Al incorporated on the In sublattice (12-fold site) in In5AgY (space group No. 123) (3.33% Al-doped) was studied in r2SCAN, where its average DOS within approximately ±0.4 eV of the Fermi level equals 0.383 states/eV per atom.

Neutral Ge on the Ta site (6-fold site) in Ta3Ti3Ge4 (space group No. 5) (30-atom host supercell) was studied in PBEsol, where its average DOS within approximately ±0.4 eV of the Fermi level equals 0.482 states/eV per atom.

P incorporated on the Se sublattice in Cu3SbSe4 (space group No. 215) (1 out of 16) was studied in r²SCAN+SOC, where its average DOS within approximately ±0.4 eV of the Fermi level equals 0.421 states/eV per atom.

Ca incorporated on the Yb sublattice in Cu4PdYb (space group No. 216) (1 out of 4) was studied in PBEsol (remark: doubtful: the average over energy may be far from the value at the Fermi level itself, and can even change the other way), where its average DOS within approximately ±0.4 eV of the Fermi level equals 1.756 states/eV per atom.

Within HISS, Pt incorporated on the Cu sublattice in Cu2GeTe3 (space group No. 8) (1 out of 10) is found to have an average DOS within approximately ±0.4 eV of the Fermi level of 0.175 states/eV per atom.

S substituting for Se (4-fold site) in Fe3Se4 (space group R-3) (1 in 16) was studied in r2SCAN, where its average DOS within approximately ±0.4 eV of the Fermi level equals 0.579 states/eV per atom, its spin polarization P close to the Fermi level equals -13.67 %, its total spin magnetic moment of the cell equals 21.85 Bohr magnetons and its largest local spin magnetic moment μ_spin equals 2.016 Bohr magnetons.

Ni2Ge (space group No. 194) was studied in r²SCAN+rVV10, where its average DOS within approximately ±0.4 eV of the Fermi level equals 0.550 states/eV per atom.

Neutral Sc on the vanadium site in VZnScO4 (space group No. 74) (28-atom host supercell) was studied in PBEsol, where its average DOS within approximately ±0.4 eV of the Fermi level equals 0.295 states/eV per atom, its spin polarization P close to the Fermi level equals 95.24 %, its total spin magnetic moment of the cell equals 5.999 Bohr magnetons and its largest local spin magnetic moment μ_spin equals 1.519 Bohr magnetons.

Within HISS, a neutral Te vacancy (next to 2 Nb and 1 Re) in NbReS2Te2 (space group Imm2) (36-atom cell) is found to have an average DOS within approximately ±0.4 eV of the Fermi level of 0.287 states/eV per atom.

Within r2SCAN, the neutral As vacancy (next to 1 B) in AlB6P5As2 (space group No. 8) (42-atom host supercell) (remark: doubtful: the average over energy may be far from the value at the Fermi level itself, and can even change the other way) is found to have an average DOS within approximately ±0.4 eV of the Fermi level of 0.072 states/eV per atom.

Within LDA, GaMn4Ta (space group No. 216) is found to have an average DOS within approximately ±0.4 eV of the Fermi level of 1.301 states/eV per atom, a spin polarization P close to the Fermi level of 17.34 % and a largest local spin magnetic moment μ_spin of 0.490 Bohr magnetons.

Ti3CAsN (space group No. 164) was studied in r²SCAN+SOC, where its average DOS within approximately ±0.4 eV of the Fermi level equals 0.360 states/eV per atom.

Ni incorporated on the Pt sublattice (site 4 of 4) in AuPt9V2 (space group No. 123) (1 out of 18) was studied in LDA, where its average DOS within approximately ±0.4 eV of the Fermi level equals 1.104 states/eV per atom, its spin polarization P close to the Fermi level equals 15.88 % and its largest local spin magnetic moment μ_spin equals 0.504 Bohr magnetons.

Sn4Fe4Os3RuZr4 (space group No. 215) was studied in OFR2, where its average DOS within approximately ±0.4 eV of the Fermi level equals 0.315 states/eV per atom.

Within r²SCAN+rVV10, Co incorporated on the Pd sublattice in ZnAgPd2 (space group No. 225) (1 out of 16) (remark: doubtful: the run may have ended in a false, metastable or unconverged electronic or spin state) is found to have an average DOS within approximately ±0.4 eV of the Fermi level of 0.301 states/eV per atom, a spin polarization P close to the Fermi level of -24.52 %, a total spin magnetic moment of the cell of 1.214 Bohr magnetons and a largest local spin magnetic moment μ_spin of 1.800 Bohr magnetons.

Within PBEsol, a neutral Au-on-Pd antisite (site 2 of 4) in CrPd9Au2 (space group P4/mmm) (24-atom cell) (remark: not the ground state) is found to have an average DOS within approximately ±0.4 eV of the Fermi level of 1.166 states/eV per atom, a spin polarization P close to the Fermi level of 21.26 % and a largest local spin magnetic moment μ_spin of 2.609 Bohr magnetons.

Ta7Nb5Cr4 (space group P-43m) was studied in PBEsol, where its average DOS within approximately ±0.4 eV of the Fermi level equals 1.205 states/eV per atom and its excess enthalpy over a mechanical mixture of Fm-3m Nb3Cr and Fm-3m Ta3Cr equals -19.42 meV/atom.

Ca incorporated on the Mg sublattice (next to 3 Al, 3 Ir, 4 Mg and 1 Pt) in Al2PtIrMg4 (space group No. 187) (1 out of 16) was studied in LDA, where its average DOS within approximately ±0.4 eV of the Fermi level equals 0.426 states/eV per atom.

Within r2SCAN, Ag15Pt19Zn2 (space group No. 1) (two dopants in close proximity) is found to have an average DOS within approximately ±0.4 eV of the Fermi level of 0.651 states/eV per atom.

Within r2SCAN, the neutral Ag vacancy in AlAgYCa (space group No. 216) (32-atom host supercell) is found to have an average DOS within approximately ±0.4 eV of the Fermi level of 0.557 states/eV per atom.

InAuSb (space group No. 156) was studied in HSE06, where its average DOS within approximately ±0.4 eV of the Fermi level equals 0.447 states/eV per atom.

Within HSE06, the neutral Rh vacancy (11-fold site) in Sn3Rh6SrAs (space group No. 187) (33-atom host supercell) is found to have an average DOS within approximately ±0.4 eV of the Fermi level of 0.321 states/eV per atom.

Ag incorporated on the Zn sublattice in Al3ZnRu2 (space group No. 123) (1 out of 4) was studied in rMS-RPBEl (remark: doubtful), where its average DOS within approximately ±0.4 eV of the Fermi level equals 0.299 states/eV per atom.

Pt incorporated on the Co sublattice in L21 GaMnCo2 (1 out of 16) was studied in PBEsol, where its average DOS within approximately ±0.4 eV of the Fermi level equals 0.635 states/eV per atom, its spin polarization P close to the Fermi level equals 58.63 %, its total spin magnetic moment of the cell equals 33.53 Bohr magnetons and its largest local spin magnetic moment μ_spin equals 2.727 Bohr magnetons.

Within HSE06, Ga incorporated on the B sublattice in TaTi2B6 (space group No. 191) (1 out of 18) is found to have an average DOS within approximately ±0.4 eV of the Fermi level of 0.193 states/eV per atom.

Within HSE06, Al incorporated on the Si sublattice (next to 9 Ir and 1 Ni) in NiIr3Si2 (space group No. 26) (1 out of 8) is found to have an average DOS within approximately ±0.4 eV of the Fermi level of 0.392 states/eV per atom.

Cl incorporated on the N sublattice in NiLaN (space group No. 131) (1 out of 8) was studied in HSE12s, where its average DOS within approximately ±0.4 eV of the Fermi level equals 0.262 states/eV per atom.

Sb incorporated on the Sn sublattice in SnGe4 (space group No. 12) (1 out of 6) was studied in PBEsol, where its average DOS within approximately ±0.4 eV of the Fermi level equals 0.221 states/eV per atom.

Fe incorporated on the Co sublattice in In9Co2Ca (space group No. 191) (1 out of 6) was studied in HSE06, where its average DOS within approximately ±0.4 eV of the Fermi level equals 0.241 states/eV per atom.

Within optB88-vdW, the neutral In vacancy in InNiRh2B (space group No. 123) (30-atom host supercell) is found to have an average DOS within approximately ±0.4 eV of the Fermi level of 0.740 states/eV per atom.

Within PBEsol, Sn incorporated on the Mg sublattice (13-fold site) in InCuMg4 (space group No. 15) (1 out of 16) is found to have an average DOS within approximately ±0.4 eV of the Fermi level of 0.384 states/eV per atom.

Within r2SCAN, neutral Ir on the Ti site in IrTi2CaO8 (space group No. 65) (24-atom host supercell) is found to have an average DOS within approximately ±0.4 eV of the Fermi level of 0.394 states/eV per atom.